Calculated properties

Crystal; Method; Remark; Activation enthalpy at 298 K relative to the separated reactants on the singlet surface [kJ mol⁻¹]
reaction of GaH₂(CH₃) with H₂ to form GaH₃ and CH₄ in the gas phase; PW6B95-D3(BJ)//ωB97X-D3(BJ); the same calculation in ωB97M-V missed its lab check on activation energies; 128.5